Formula, Space group, Case, Theory, Remark, Defect formation energy [eV]
Ti2Ir2In, P4/mbm, "neutral In-on-Ir antisite, 40-atom cell, from the pure elements", PET-OMat-S (machine-learned potential), -, 1.6
In5Ga2P3As4, "Cm, monoclinic", "neutral indium vacancy defect (v_{In}) (site 3 of 5), 42-atom cell, μ_i = μ_i(pure element)", DFT-LDA, doubtful: it includes the strain energy of another functional's geometry, 4.0
MgIrRhAl, "F-43m, cubic", "neutral aluminum on the rhodium site (Al_{Rh}), 32-atom cell, μ_i = μ_i(pure element)", GGA-PBEsol, doubtful, 0.8
Ag5Cu3, "Cm, monoclinic", "neutral copper vacancy defect (v_{Cu}) (next to 8 Ag and 4 Cu), 32-atom supercell, Cu-rich conditions", r²SCAN, -, 0.7
K3ScTa2O9, "P-3m1, trigonal", "neutral oxygen vacancy defect (v_{O}) (next to 1 Sc and 1 Ta), 30-atom cell, μ_i = μ_i(pure element)", SevenNet-0 (machine-learned potential), -, -0.6
ScCu4Al, "F-43m, cubic", "neutral interstitial nitrogen atom (N_{i}), 24-atom cell, μ_i = μ_i(pure element)", optB88-vdW, doubtful: it includes the strain energy of another functional's geometry, 0.1
Ta5Ru6Cu, "Immm, orthorhombic", "neutral ruthenium vacancy defect (v_{Ru}) (14-fold site), 24-atom cell, μ_i = μ_i(pure element)", HSE, doubtful: it includes the strain energy of another functional's geometry, 1.7
Sr2H2BrI, P4mm, "neutral I-on-Br antisite, 24-atom cell, from the pure elements", GGA-PBEsol, -, 0.6
LaScNiS3, P21/m, "neutral S vacancy (6-fold site), 24-atom cell, from the pure elements", HSE, doubtful: it includes the strain energy of another functional's geometry, 4.1
Ta5Sb4, "I4/m, tetragonal", "neutral tantalum on the antimony site (Ta_{Sb}), 27-atom supercell, Sb-rich conditions", GGA-PBEsol, -, 2.8
Cd4Sn5GeO16, "P-1, triclinic", "neutral oxygen vacancy defect (v_{O}) (site 2 of 8), 52-atom cell, μ_i = μ_i(pure element)", MACE-MPA-0+D3(BJ) (machine-learned potential), -, 3.5
ScSeCl, -, "neutral chlorine on the selenium site (Cl_{Se}) in a sheet, 36-atom cell, μ_i = μ_i(pure element)", r²SCAN+D3(BJ)-ATM, doubtful: it includes the strain energy of another functional's geometry, -0.1